monoclinic FeNi6Pd2 (C2/m, No. 12)
functional: r2SCAN meta-GGA
net spin moment: 0.9 μ_B/atom

triclinic K2MgPu3O12 (P-1, No. 2)
functional: r²SCAN+U
net spin moment: 0.1 μ_B/atom

orthorhombic Fe2RhPt3 (Cmmm, No. 65)
functional: r2SCAN meta-GGA
net spin moment: 1.4 μ_B/atom

orthorhombic La4AsN2 (Cmcm, No. 63)
functional: r2SCAN meta-GGA
net spin moment: 0.1 μ_B/atom

monoclinic Pd7Pt3Cu2 (P2/m, No. 10)
functional: r2SCAN meta-GGA
net spin moment: 0.1 μ_B/atom

RbMnMo2O8 (C2/m)
functional: r²SCAN+U
net spin moment: 0.0 μ_B/atom

orthorhombic CsCeF4 (Pnma, No. 62)
functional: r²SCAN+U
net spin moment: 0.2 μ_B/atom

monoclinic Ni3GeSe2S2 (C2, No. 5)
functional: r2SCAN meta-GGA
net spin moment: 0.0 μ_B/atom